First-principles data

Compound; Symmetry; Theory; Result
tetragonal Sr2SbH2; I4/mmm; DFT (PBEsol); "D_calc 4.55 g/cc; density of states at the Fermi level 0.17 per eV per atom"
Ba2LaNbO6; C2/m; r2SCAN meta-GGA; "D_calc 6.18 g/cc; E_compound − E_competing phases -17 meV per atom; E_coh 6.43 eV atom⁻¹"